Simulation summary

RuAl(110)/α-quartz SiO2(0001) CSL heterointerface (O-terminated SiO2) with interstitial F (1.26 nm² of interface per solute atom, surface cell ratio 10:6, relative rotation 0°, residual SiO2 strain 1.1% / -1%) was studied in DFT-r2SCAN (remark: this method missed its lab check; an idealized interface, with no sites tried inside the SiO2; the partner has distorted; may not be fully relaxed; the host has moments that may be an artifact; the interface was relaxed in a higher electronic state; the conductor would break within itself first; the fracture surfaces are metastable; the bare oxygen-rich face may have a lower form), where its solute-induced change in the work of separation per solute atom in the Rice-Wang model, solute on the RuAl side after fracture (negative = embrittling) equals -1.05 eV and its change in work of separation per unit area, solute on the RuAl fracture surface equals -0.13 J/m². germanium substituting for copper at the (211) twin boundary in θ-CuAl2 (0.74 nm² per solute atom) was studied in DFT-PBEsol (remark: not checked against measurements), where its Rice-Wang change in work of separation per solute atom, solute at its most stable site on either fracture surface (negative if embrittling) equals -1.17 eV.